{"compound": "orthorhombic Mn₂Fe₂PdNi₅", "space_group": "Pmmm, #47", "method": "DFT (PBEsol)", "remark": "doubtful: the cell and its end members may not have kept one structure", "ΔE_mix vs. Pmmm Fe₄PdNi₅ and Pmmm Mn₄PdNi₅ [meV per atom]": 6.619}
{"compound": "MnFe3PdNi5", "space_group": "Pmm2", "method": "SevenNet-l3i5 (machine-learned potential)", "remark": "doubtful: the cell and its end members may not have kept one structure", "ΔE_mix vs. Pmmm Fe₄PdNi₅ and Pmmm Mn₄PdNi₅ [meV per atom]": 7.950}